DFT results

Pb₃Sn₂SSe₄ [I4/mmm], (100) facet, 6.4 Å film by HSEsol (remark: doubtful) -> workfunction 4.14 eV
Zr3FeCu [C2/m], (100) surface, 7.8 Å film by DFT-PBEsol -> workfunction 3.01 eV
Ba₂PtPd [P2₁/m], (010) facet, 9.2 Å film by LAK -> workfunction 2.84 eV
TiPtAuCu [I4̄m2], (100) facet, 11.7 Å film by MGGAC -> workfunction 4.90 eV
SrMg₃La₂ [P4/mmm], (110) facet, 11.3 Å film by DFT-r2SCAN -> workfunction 2.99 eV
ZrCu₂Ga [Fm3̄m], (110) facet, 4.3 Å film by DFT-PBEsol -> workfunction 4.33 eV
gallium antimonide (GaSb) [I4̄m2], (100) facet, 13.6 Å film by DFT-r2SCAN -> workfunction 4.40 eV [experiment: GaSb (F-43m): work function 4 eV (single crystal, (100) face, p-type)]
Nb4Au [C2/m], (001) surface, 16.2 Å film by DFT-HSE06 -> workfunction 3.59 eV
TaV₂Co₅ [I4/mmm], (100) facet, 9.0 Å film by DFT-r2SCAN -> workfunction 4.55 eV
LaYAg₂ [P4/mmm], (110) facet, 10.3 Å film by DFT-HSE06 -> workfunction 2.98 eV
Zr₂Al₃ [Fdd2], (100) facet, 7.2 Å film by DFT (LDA) -> workfunction 4.07 eV
Sc5Ru4Rh [P4/mmm], (110) surface, 9.0 Å film by DFT-PBEsol -> workfunction 4.08 eV